First-principles data

At the r2SCAN+U level, silver nickel fluoride (Ag3Ni2F7) (Cm, monoclinic) shows a ρ of 6.27 g/cc.